Simulation summary

Formula	Symmetry	Method	Remark	Magnetic moment [μB/atom]
MoBi14O24	P1	DFT-HSE06	-	0.0
PdBi5Ag18Se18	P1	r2SCAN+rVV10	-	0.0
Y5Si4	Pnma	DFT-r2SCAN	the magnetic order is undecided	0.3
In5Y3O12	Ia-3d	DFT-r2SCAN	-	0.0
Pt3Fe3V2	P4/mmm	DFT-r2SCAN	the magnetic order is undecided	0.0
In5CuSe4S4	F-43m	DFT-r2SCAN	-	0.0
Ru2SeS3	P21	r2SCAN+rVV10	-	0.0
Ga31SbO48	P1	r2SCANh	-	0.0
Mg7In5	P4/mmm	DFT-r2SCAN	-	0.0
CdCu2SiSe4	I-42m	DFT-r2SCAN	-	0.0
MgP2	Pna21	HSEsol	-	0.0
BiAsS3	Pna21	DFT-r2SCAN	-	0.0